- Y4GaAsS2 (No. 10), phosphorus substituting for sulfur (P_S) (site 2 of 2), sublattice concentration 1/8: DFT (LDA) electronic DOS in a window of about ±0.4 eV centered on the Fermi energy 0.373 states/eV per atom
- C15 TiCo<sub>2</sub>, germanium at the titanium position (Ge<sub>Ti</sub>), 1 in every 8 substituted: DFT (r2SCAN) electronic DOS in a window of about ±0.4 eV centered on the Fermi energy 1.002 states/eV per atom, spin polarisation near the Fermi level -35.06 %, net spin magnetic moment per cell 17.08 μ_B, highest spin moment of any atom 1.548 μ_B
- ScPtZn (No. 157), neutral carbon interstitial (C<sub>i</sub>), supercell of 27 atoms: DFT-PBEsol electronic DOS in a window of about ±0.4 eV centered on the Fermi energy 0.592 states/eV per atom
- HfPtNiZn (No. 216), neutral platinum vacancy defect (Vac<sub>Pt</sub>), supercell of 32 atoms: BEEF-vdW electronic DOS in a window of about ±0.4 eV centered on the Fermi energy 0.606 states/eV per atom